Formula	Space group	Case	Functional	Remark	Ionization potential [eV]	experimental value
Li3AuS2	Ibam	(010) surface, 5.6 Å film	DFT (PBE)	-	4.3	-
alpha-quartz SiO2	-	(0001) slab, 9.2 Å slab	DFT (r2SCAN)	-	8.7	SiO2 (amorphous): ionisation energy 9.4 eV
Ga2AlSbAs2	Imm2	(100) surface, 8.3 Å film	DFT (PBEsol)	-	4.8	-
monoclinic GeSi2N4	P21/m, No. 11	(010) slab, 4.4 Å slab	hybrid DFT (HSE06)	-	6.6	-
MgZn2O3	Imm2	(010) surface, 9.7 Å film	DFT (PBEsol)	-	6.2	-
bridgmanite (MgSiO3)	-	(100) slab, 7.4 Å slab	DFT (PBEsol)	-	6.5	-
rhombohedral ZnGeBr6	R3, No. 146	two-dimensional structure, thickness 1 layer	revPBE+D3	-	6.9	-
CuPt-ordered InAlP2	R3m	(11-20) surface, 10.0 Å film	HSE03	-	5.8	-
orthorhombic PbSe	Cmcm, No. 63	two-dimensional structure, 3-layer slab	DFT (LDA)	-	4.7	-
rhombohedral ScZnInO4	R3m, No. 160	(11-20) slab, 5.1 Å slab	DFT (PBEsol)	-	5.4	-
hexagonal Li3Bi	P63/mmc, No. 194	(10-11) slab, 11.2 Å slab	DFT (PBE)	-	3.3	Li3Bi (Fm-3m): ionisation energy 3.6 eV (photoemissive threshold)
ordered W0.5Mo0.5S2	-	two-dimensional structure, biaxially strained in-plane by +1%	DFT (PBE)	-	5.8	-
orthorhombic ordered Si0.5Ge0.5	Pmma, No. 51	(100) slab, 9.9 Å layer with hydrogen surface passivation	DFT (PBE)	-	4.6	-
orthorhombic Zn5S2Se2Te	Imm2, No. 44	(100) slab, 8.0 Å slab	r²SCAN+D3(BJ)	-	5.4	-
TlBiSeTe	R3m	(11-20) surface, 8.7 Å film	HSEsol	-	4.9	-
trigonal BiAlS3	P3m1, No. 156	two-dimensional structure, thickness 1 layer	PBE+D4	doubtful	5.1	-